First-principles data

* (01-12) AgScS2 surface [P3m1, #156]: r2SCAN specific surface energy 0.50 J m-2